Calculated properties

1. tetragonal Ni5Co2Sn (I4/mmm), pressurized to 2.5 GPa: PBEsol magnetic moment per atom 0.63 Bohr magnetons per atom
2. LiMnIrO6 (P-31c): r2SCAN (remark: doubtful: the average over energy may be far from the value at the Fermi level itself, and can even change the other way) D(E) averaged from about 0.4 eV below to about 0.4 eV above EF 0.370 states/eV per atom, spin polarization P close to the Fermi level -50.90 %